Computed values

At the DFT-r2SCAN level, neutral Va(Al) in orthorhombic vanadium chromium aluminum boride (VCr2AlB4) [Pmmm, No. 47] (32 atoms per supercell) shows a maximum host-atom displacement of 0.057 Å. According to DFT-r2SCAN, neutral Li(i) in rhombohedral CrMn2GeS6 [R3, No. 146] (30 atoms per supercell) has a maximum host-atom displacement of 0.163 Å. According to DFT-r2SCAN, neutral H(i) in tetragonal WCo3Ni4 intermetallic [I4/mmm, No. 139] (32 atoms per supercell) has a maximum host-atom displacement of 0.037 Å. According to DFT-r2SCAN, neutral O(i) in trigonal zinc vanadium oxide (ZnV2O4) [P3m1, No. 156] (42 atoms per supercell) has a maximum host-atom displacement of 1.266 Å. According to DFT-r2SCAN, a neutral C interstitial in Ta5BGe3 [P63/mcm] (36-atom cell) has a maximum host-atom displacement of 0.373 Å. At the DFT-r2SCAN level, neutral Cu(i) in monoclinic potassium telluride (K2Te5) [C2/m, No. 12] (28 atoms per supercell) shows a maximum host-atom displacement of 0.238 Å. According to DFT-r2SCAN, neutral H(i) in tetragonal TiTaW2 intermetallic [P4mm, No. 99] (32 atoms per supercell) has a maximum host-atom displacement of 0.056 Å. According to DFT-r2SCAN, neutral H(i) in trigonal barium vanadium fluoride (BaV2F6) [P-31m, No. 162] (27 atoms per supercell) (remark: not the ground state) has a maximum host-atom displacement of 1.934 Å. According to DFT-r2SCAN, a neutral La interstitial in La3CrAlS7 [P63] (24-atom cell) has a maximum host-atom displacement of 1.502 Å. At the DFT-r2SCAN level, neutral Ge(i) in monoclinic Ge9C [Cm, No. 8] (30 atoms per supercell) shows a maximum host-atom displacement of 1.045 Å. At the DFT-r2SCAN level, neutral Sn(Br) (next to 2 Sn) in orthorhombic potassium tin bromide (KSnBr3) [Cmcm, No. 63] (30 atoms per supercell) shows a maximum host-atom displacement of 1.122 Å. According to DFT-r2SCAN, a neutral O interstitial in Sc4H11F [Cm] (32-atom cell) has a maximum host-atom displacement of 1.020 Å. According to DFT-r2SCAN, neutral Al(i) in rhombohedral AgAl7 intermetallic [R-3m, No. 166] (32 atoms per supercell) has a maximum host-atom displacement of 0.774 Å. At the r2SCAN+D3(BJ) level, a neutral Br interstitial in AcBr2I [Cmcm] (24-atom cell) shows a maximum host-atom displacement of 0.830 Å. According to DFT-r2SCAN, neutral Pd(i) in orthorhombic Ba5Pd2Bi intermetallic [Fmmm, No. 69] (32 atoms per supercell) has a maximum host-atom displacement of 0.840 Å. At the DFT-r2SCAN level, neutral Zr(i) in trigonal zirconium sulfide (Zr2S3) [P-31c, No. 163] (40 atoms per supercell) shows a maximum host-atom displacement of 0.075 Å.